With r²SCAN, we obtain for B1 H6 Li2 N1 (R3̄) a ΔH_f of -0.46 eV per atom. With r²SCAN, we obtain for Al1 In5 Sr1 (P4/mmm) an avg. Bader vol. (Sr) of 19.2 Å^3, an avg. Bader vol. (In) of 30.2 Å^3 and an avg. Bader vol. (Al) of 17.5 Å^3.